Computed values

NiRh2Zn4 (I4/mmm)
functional: r2SCAN
real part of the relative permittivity at 633 nm: -7.8
imaginary part of the relative permittivity at 633 nm: 21

Rb3CuHg2Cl9 (C2/m, #12)
functional: r²SCAN+U+rVV10
calculated minimum direct band gap: 0.90 eV
calculated E_g^SOC: 0.71 eV

Rb2VBrCl6 (C2, #5)
functional: r²SCAN+rVV10
hole effective mass along the b axis: 23 m₀

CsCl-type VTc
functional: r2SCAN
11 component of the elastic stiffness tensor in Voigt notation: 531 GPa
12 component of the elastic stiffness tensor in Voigt notation: 145 GPa
44 component of the elastic stiffness tensor in Voigt notation: 108 GPa

LiUIBr4 (C2/m)
functional: HSE06
calculated bandgap energy: 2.8 eV

La2RuIr3Si4 (P-4m2, #115)
functional: r2SCAN
remark: metallic, and in good metals electrons carry most of the heat
bulk-to-shear modulus ratio: 2.79
longitudinal elastic wave velocity (v_l): 5.00 km s⁻¹
shear wave velocity: 2.46 km s⁻¹
average speed of sound: 2.77 km s⁻¹
θ_Debye: 317 K
κ_L,min: 0.82 W m-1 K-1

CuNi3Pd2Te8 (R3m, #160)
functional: r2SCAN
Cu-3d N(E_F) per eV per Cu atom: 0.17
Ni-3d N(E_F) per eV per Ni atom: 0.69
Pd-4d N(E_F) per eV per Pd atom: 0.31
Te-5s N(E_F) per eV per Te atom: 0.040
Te-5p N(E_F) per eV per Te atom: 0.54

Cs2MoI6 (Fm-3m)
functional: r²SCAN+U+rVV10
volume per atom: 42 Å^3/atom

RbAsBrF3 (P-1, #2)
functional: r2SCAN
V_zz(Rb): 1.54 ×10²¹ V/m²
η of the EFG at Rb: 0.19
magnitude of e²qQ/h at the Rb site: 4.98 MHz
highest Rb NQR frequency: 2.51 MHz
V_zz(As): -23.3 ×10²¹ V/m²
η of the EFG at As: 0.12

PaTeClO6 (Imma)
functional: r2SCAN
magnitude of e²qQ/h at the Cl site: 121 MHz
highest Cl NQR frequency: 60.6 MHz

BaInSn (P-6m2, #187)
functional: r2SCAN
Ba-5d N(E_F) per eV per Ba atom: 0.67
In-5s N(E_F) per eV per In atom: 0.079
In-5p N(E_F) per eV per In atom: 0.37
Sn-5s N(E_F) per eV per Sn atom: 0.059
Sn-5p N(E_F) per eV per Sn atom: 0.24

CrRhIr2 (Ama2, #40)
functional: r2SCAN
N(E_F): 0.85 per eV per atom

Ce5CuSn3 (P63/mcm)
functional: r2SCAN
magnetic moment per atom: 0.8 μB/atom

Hf2Co2Si (Cmmm)
functional: r2SCAN
ħω_p: 2.95 eV
root-mean-square Fermi velocity: 2.66 ×10⁵ m/s
λ × ρ_0: 17.7 ×10⁻¹⁶ Ω m²
plasma frequency along the direction where it is lowest: 2.29 eV
highest plasma frequency ω_p in any direction: 3.34 eV
ρλ along the most favorable axis: 14.4 ×10⁻¹⁶ Ω m²

ScNb2B4 (Immm)
functional: r2SCAN
Sc-3d N(E_F) per eV per Sc atom: 0.35
Nb-4d N(E_F) per eV per Nb atom: 0.47
B-2p N(E_F) per eV per B atom: 0.065

Y3Zr2N4 (P-3m1)
functional: r²SCAN+rVV10
remark: metallic, and in good metals electrons carry most of the heat
bulk-to-shear modulus ratio: 2.00
longitudinal elastic wave velocity (v_l): 6.44 km s⁻¹
shear wave velocity: 3.53 km s⁻¹
average speed of sound: 3.93 km s⁻¹
θ_Debye: 474 K
κ_L,min: 1.2 W m-1 K-1

La2AuZn3Ge4 (P-4m2)
functional: r2SCAN
volume per atom: 20 Å^3/atom

C7H7LaN2O8 (P-1, #2)
functional: r²SCAN+rVV10
m_e*: 6.50 m₀

Pa(SO4)2F (P-3m1, #164)
functional: r2SCAN
ΔE_hull: 0.0 meV atom⁻¹
cohesive energy per atom: 5.18 eV atom⁻¹
theoretical density: 5.04 g/cm³
E_form (SOC): -2.196 eV atom⁻¹

CsPb2MnCl8 (P-1)
functional: r²SCAN+U+rVV10
mean Bader basin volume V_Bader of Cs: 35.9 Å³
mean Bader basin volume V_Bader of Pb: 25.1 Å³
mean Bader basin volume V_Bader of Mn: 9.5 Å³
mean Bader basin volume V_Bader of Cl: 30.8 Å³

La3Pt5Si (Imma, #74)
functional: r2SCAN
unscreened Drude ħω_p: 2.60 eV
lowest of the three principal unscreened plasma energies: 2.26 eV
first (lowest) plasmon energy: 12.35 eV
opaque-surface solar absorptance α_sol: 45 %
visible light transmittance of a 10 nm film: 24 %
width of the photon-energy range with hyperbolic dispersion: 0.00 eV

C12H12N2O2S (P-1, #2)
functional: r²SCAN+rVV10 shifted to the HSE06 gap
n_∞: 1.90
clamped-ion dielectric permittivity ε(∞): 3.60
n at 589 nm: 2.02
static electronic birefringence: 0.541
birefringence Δn at 589 nm: 0.729
constringence: 7.1

CeTm3S6 (P21/m, #11)
functional: r2SCAN
bulk-to-shear modulus ratio: 2.11
longitudinal elastic wave velocity (v_l): 4.61 km s⁻¹
shear wave velocity: 2.48 km s⁻¹
average speed of sound: 2.77 km s⁻¹
θ_Debye: 290 K
κ_L,min: 0.66 W m-1 K-1

PbV2Cl6 (P-31m)
functional: r²SCAN+U+rVV10 shifted to the HSE06 gap
n_∞: 1.96
clamped-ion dielectric permittivity ε(∞): 3.85
n at 589 nm: 2.02
static electronic birefringence: 0.006
birefringence Δn at 589 nm: 0.010
constringence: 20